First-principles data

reaction Al(N(CH3)2)3* → Al(N(CH3)2)2* + N(CH3)2* on Al-terminated RuAl(100) precovered with 2.5 (Cp) per nm², 1.61 nm² surface supercell | rev-vdW-DF2 (remark: this method missed its lab check on clean surfaces' barriers; any barrier to entering the layer is left out) | apparent activation energy relative to the gas-phase reactant -0.01 eV